Task: estimate the PBE result for Ti2HgN2 in No. 99.
Answer: density of electronic states g(E) within roughly 0.2 eV on either side of the Fermi level 0.515 states/eV per atom

Q: What does RPBE give for Mn2PdZn in No. 123 (on the lattice of Mn2AuZn)?
A: The density of electronic states g(E) within roughly 0.2 eV on either side of the Fermi level is 0.570 states/eV per atom, the Fermi velocity averaged over the Fermi surface is 5.224 10⁵ m/s, the spin polarization near the Fermi level is -37.11 % and the largest single-site spin moment (m_max) is 3.800 μ_B.

Task: estimate the AM05 result for Fe2RuGa in No. 225.
Answer: density of electronic states g(E) within roughly 0.2 eV on either side of the Fermi level 1.060 states/eV per atom, Fermi velocity averaged over the Fermi surface 2.365 10⁵ m/s, spin polarization near the Fermi level -36.60 % and largest single-site spin moment (m_max) 2.263 μ_B

Q: What does PBEsol give for Al3P2As in No. 164 (+3% biaxial strain in the (0001) plane, other dimensions held)?
A: The density of electronic states g(E) within roughly 0.2 eV on either side of the Fermi level is 0.349 states/eV per atom, the energy difference ΔE with respect to the unstrained lattice is 20.46 meV/atom and the average in-plane stress (tensile positive) is 6.143 GPa.

Q: What does SCAN give for ZrNiSi2 in Pmn21 (-1.5% biaxial strain in the (010) plane)?
A: The density of electronic states g(E) within roughly 0.2 eV on either side of the Fermi level is 0.259 states/eV per atom.

Q: What does WC give for hexagonal close-packed ruthenium (at 6 GPa)?
A: The density of electronic states g(E) within roughly 0.2 eV on either side of the Fermi level is 0.780 states/eV per atom and the Fermi velocity averaged over the Fermi surface is 6.675 10⁵ m/s.

Task: estimate the LDA result for Au2SrSnO4 in No. 164 (+3.6% biaxial strain in the (10-10) plane, other dimensions held) (remark: doubtful: the average over energy may be far from the value at the Fermi level itself, and can even change the other way).
Answer: density of electronic states g(E) within roughly 0.2 eV on either side of the Fermi level 0.739 states/eV per atom

Q: What does PBE give for In3N2As in No. 44 (-1% biaxial strain in the (001) plane)?
A: The density of electronic states g(E) within roughly 0.2 eV on either side of the Fermi level is 0.100 states/eV per atom.